Calculated properties

| compound | symmetry | system | theory | remark | result | measured |
|---|---|---|---|---|---|---|
| Li2WO3(TeO3) | P21/c | - | r2SCAN meta-GGA | - | E_coh 5.06 eV per atom | - |
| MgIn2S4 | #74 | - | HSE06+D3 | - | bulk modulus 82 GPa | - |
| monoclinic ZnWO4 | - | - | r2SCAN+rVV10 | the highest of several in any direction | Γ-point LO phonon wavenumber 901 1/cm | - |
| SrTa2O6 | Pnma | on the r2SCAN structure | B3LYP | - | theoretical energy band gap 5.18 eV | band gap = 4.4 eV (orthorhombic) |